DFT results

## amorphous SiO2 with 4.1 OH per nm², reaction O-H* + O-Ni(C5H5)* → (O)2Ni* + CpH (later ligand exchange; following O-H* + NiCp2 → O-Ni(C5H5)* + CpH; the grafted Ni is bonded to one O and one OH of the surface), 1.45 nm² cell
ωB97M-V//r2SCAN+rVV10 results
remark: r2SCAN+rVV10 missed its lab check on barriers; a higher saddle may lie on the way; a lower path may exist; one patch of a glass that a learned potential made
reaction barrier: 1.38 eV
Eb,rev referenced to the adsorbed products: 0.65 eV
effective energy barrier including the desorption step (largest climb from any state to any later state): 1.94 eV

## β-Si₃N₄(0001) with respective NH₂ and NH surface densities of 6.0 and 6.0 nm⁻², reaction N-H* + Y(MeCp)3 → N-Y(MeCp)2* + MeCpH (first ligand exchange), lateral cell size 1.50 nm²
RPBE//r2SCAN+rVV10 results
remark: r2SCAN+rVV10 missed its lab check on barriers
Ea (from the adsorbed state): 1.89 eV
TS energy relative to isolated reactants: 2.77 eV
reverse activation barrier Ea,r with respect to the adsorbed products: 1.06 eV
overall Ea (max. rise from any state to a later state, incl. desorption): 2.77 eV

## H-terminated Si(100)-(2×1) (one H per dimer atom), etch step (*Si)2(*SiH)SiH + I(g) → (*Si)2(*SiH)Si• + HI(g) (I• taking H), 1.18 nm² slab model
rev-vdW-DF2//r2SCAN+rVV10 results
remark: r2SCAN+rVV10 missed its lab check on barriers; a lower path may exist; semilocal DFT tends to lower or remove radicals' barriers; the gas has taken charge in one state, which semilocal DFT tends to put too low; the products lie above the transition state; the saddle covers only part of the step
energy barrier from the adsorbed reactants to the transition state: 0.19 eV
overall Ea (max. rise from any state to a later one, incl. desorption): 0.84 eV

## clean a-InGaZnO₄ slab, reaction TiCl4 → TiCl3* + Cl* (dissociative adsorption), lateral cell size 1.16 nm²
HSE06-D3(BJ)//r2SCAN+rVV10 results
remark: r2SCAN+rVV10 missed its lab check on barriers; a lower path may exist; one patch of a glass that a learned potential made
Ea (from the adsorbed state): 0.39 eV
TS energy relative to isolated reactants: -2.89 eV
reverse activation energy: 0.37 eV

## Ge(111), with one H on each top Ge atom, etch step (*Ge)GeH2F + HF(g) + H2O(g) → *GeH + GeH2F2(g) + H2O(g) (HF breaking the last Ge-Ge back bond, with H2O as the proton's relay), 1.25 nm² cell
HSE06-D3(BJ)//r2SCAN+rVV10 with a ωB97M-V cluster correction results
remark: r2SCAN+rVV10 missed its lab check on barriers; a higher saddle may lie on the way; the saddle covers only part of the step
energy barrier from the adsorbed reactants to the transition state: 1.57 eV
TS energy relative to isolated reactants: 0.70 eV
reverse activation barrier with respect to the adsorbed final state: 1.26 eV

## bare α-Al2O3(0001), etch step Cl2(g) → Cl (on 1 Al) + Cl (on 1 O), with the surface's O-Al formed (Cl2 breaking its Cl-Cl bond), 1.37 nm² cell
HSE06-D3(BJ)//r2SCAN+rVV10 results
remark: not checked against measurements
intrinsic activation energy (relative to the adsorbed reactant): 0.40 eV
transition state energy with respect to the separated reactants: -0.16 eV
reverse activation energy: 0.81 eV

## dimerized Si₀.₅Ge₀.₅(100)-(2×1) with all dimer atoms singly capped by fluorine, etch step F2(g) → F (on a further Ge and a further Ge) + F (on the site's neighbour Ge), with the surface's Ge-Ge parted (the first reaction of F2 near the Si-Ge back bond of (*Ge)(*GeF)(*Si)SiF), near the site: one Ge that starts bonded to Si at 2.39, Ge at 2.44, Ge at 2.44 and Ge at 2.45 Å, 1.22 nm² cell
RPBE//r2SCAN+rVV10 results
remark: r2SCAN+rVV10 missed its lab check on barriers; another bond may react more easily; one random arrangement of the alloy
energy barrier from the adsorbed reactants to the transition state: 0.07 eV
TS energy relative to isolated reactants: 0.22 eV
reverse activation energy: 4.16 eV
effective activation energy Ea,eff (greatest rise from any state to any later state): 0.22 eV

## clean In-adatom InN(0001)-(2×2) surface, reaction C3H8(g) → CH(CH3)2* + H* (dissociative adsorption; CH(CH3)2 goes to the In adatom and H to the In rest atom) at an adatom and the nearest rest atom (bare In and bare In), lateral cell area of 1.30 nm²
RPBE//r2SCAN+rVV10 results
remark: r2SCAN+rVV10 missed its lab check on barriers; its electronic state is in doubt; the path was followed in a higher electronic state; the surface has already gained unpaired spins
activation barrier from the adsorbed state: 1.79 eV
ΔE‡_overall, largest rise from any state to a subsequent one: 2.03 eV

## adsorbate-free InAs(001)-β2(2×4), reaction Al(CH3)3(g) → Al(CH3)2* + CH3* (dissociative adsorption; Al(CH3)2 goes to the As atom and CH3 to the In atom) at a threefold atom at the trench's edge and the dimer atom that it bears (bare In and bare As), lateral cell area of 2.96 nm²
HSE06-D3(BJ)//r2SCAN+rVV10 results
remark: r2SCAN+rVV10 missed its lab check on barriers
activation barrier from the adsorbed state: 0.08 eV
ETS relative to separated reactants: -1.06 eV
reverse activation energy: 0.04 eV